According to r2SCAN meta-GGA, intermetallic Zr4RuPd (103) (P4/mmm) (slab: large) has an adsorption energy of H by r2SCAN of -1.196 eV.
At the r2SCAN meta-GGA level, the (010) surface plane of hafnium titanium niobium carbide HfTiNbC3 (Imm2) shows an adsorption energy of H by r2SCAN of -0.28 eV, an adsorption energy of OH by r2SCAN of -0.562 eV and an adsorption energy of H less that of OH by r2SCAN of 0.28 eV.
At the r2SCAN meta-GGA level, Ti3SiC (100) (Pm-3m) shows an adsorption energy of H by r2SCAN of -0.851 eV.
According to r2SCAN meta-GGA, ScZr4N5 (I4/m) has an adsorption energy of H by r2SCAN of -0.27 eV.
At the r2SCAN meta-GGA level, intermetallic TiAuAl (0001) (P6_3/mmc) shows an adsorption energy of H by r2SCAN of -0.05 eV, an adsorption energy of S by r2SCAN of -2.66 eV and an adsorption energy of H less that of S by r2SCAN of 2.61 eV.
At the r2SCAN meta-GGA level, intermetallic PrYMg4 (111) (F-43m) shows an adsorption energy of H by r2SCAN of -0.68 eV.
According to r2SCAN meta-GGA, intermetallic Fe5Ni4 (301) (I4/mmm) has an adsorption energy of H by r2SCAN of -0.69 eV, an adsorption energy of CO by r2SCAN of -1.823 eV and an adsorption energy of H less that of CO by r2SCAN of 1.13 eV.
According to r2SCAN meta-GGA, hollandite-type Ru6BaO12 (100) has an adsorption energy of H by r2SCAN of -1.127 eV, an adsorption energy of CO by r2SCAN of -2.57 eV and an adsorption energy of H less that of CO by r2SCAN of 1.44 eV.